DFT results

DFT (PBEsol) run on GdNiMg4Ge2 (R-3m), on the lattice of GdNiAl4Ge2 finished: magnetization M = 0.9 μ_B/atom
DFT (PBEsol) run on ordered Ba0.5Sr0.5Sn2 (P2/m, monoclinic) finished: density of electronic states g(E) within roughly 0.2 eV on either side of the Fermi level = 0.111 states/eV per atom
PET-MAD-S 1.6 (machine-learned potential) run on Cu3GaSn4Sr2 (P-4m2, tetragonal) finished: lowest zone-center optical phonon frequency (negative if imaginary) = -29.04 1/cm
hybrid DFT (HSE06) run on fergusonite gadolinium orthoniobate, biaxially strained by +3% in the (001) plane finished: maximum site-projected spin moment = 6.946 μ_B
DFT (PBEsol) run on La4NiPt3Sn2 (Cm), +2% biaxial strain in the (010) plane finished: density of electronic states g(E) within roughly 0.2 eV on either side of the Fermi level = 0.650 states/eV per atom, elastic strain energy = 5.971 meV per atom, half-trace of the in-plane stress tensor (compression negative) = 1.980 GPa
DFT (r2SCAN) run on InPbSb (P63mc), +1.5% biaxial strain in the (0001) plane (remark: doubtful) finished: density of electronic states g(E) within roughly 0.2 eV on either side of the Fermi level = 0.361 states/eV per atom
r2SCAN+D3(BJ)-ATM run on O6ScY3 (R3, rhombohedral), +1.6% strain along the [0001] axis, no transverse cell relaxation finished: elastic strain energy = 2.086 meV per atom, σ (uniaxial, tension positive) = 3.051 GPa
LAK run on AgNiPt2Si4 (Pm, monoclinic) finished: theoretical electronic band gap = 0.0 eV